{"compound": "InTl3Fr2Cl6", "space_group": "Amm2", "method": "TASK", "remark": "doubtful: the cells may differ in a second way, such as a distortion that only some of them made, so their differences needn't come from the stated change", "calculated VBM–CBM gap [eV]": 4.45}
{"compound": "Pt3NbS8", "space_group": "P-3m1", "system": "constrained to the NbSn3S8 lattice", "method": "HISS+SOC", "calculated VBM–CBM gap [eV]": 0.00}
{"compound": "HfZrSnS6", "space_group": "R3", "system": "at 2 GPa", "method": "LDA", "calculated VBM–CBM gap [eV]": 0.15}
{"compound": "K4H2ClBr", "space_group": "P2/m", "method": "evGW0@r2SCAN", "calculated VBM–CBM gap [eV]": 6.74}
{"compound": "IrTa3", "space_group": "Pm-3n", "method": "LDA", "calculated VBM–CBM gap [eV]": 0.00, "experiment": "band gap 0 eV (A15, a metal, no gap)"}
{"compound": "HfSe2Cl2", "space_group": "P-1", "method": "r2SCAN+D3(BJ)", "calculated VBM–CBM gap [eV]": 1.73}
{"compound": "GaIn2Co6Cr3", "space_group": "Immm", "method": "HSE06", "calculated VBM–CBM gap [eV]": 0.00}
{"compound": "IrPtSn4", "space_group": "P4/mmm", "system": "+1.6% biaxial strain in the (001) plane, other dimensions held", "method": "r2SCAN", "calculated VBM–CBM gap [eV]": 0.00}
{"compound": "ZrSc4Mg", "space_group": "P4/mmm", "method": "HSE06", "calculated VBM–CBM gap [eV]": 0.00}
{"compound": "Pb2GeSi", "space_group": "P3m1", "system": "on the lattice of Sn2GeSi", "method": "HSE06", "calculated VBM–CBM gap [eV]": 0.00}
{"compound": "B5P3AsSb", "space_group": "R3m", "system": "[1-100], [0001] shear strain component = +5.4%", "method": "TASK", "remark": "doubtful: so small a gap may close between the k-points", "calculated VBM–CBM gap [eV]": 0.03}
{"compound": "Ga2Zn2MgBa", "space_group": "P-3m1", "method": "r2SCAN+SOC", "calculated VBM–CBM gap [eV]": 0.00}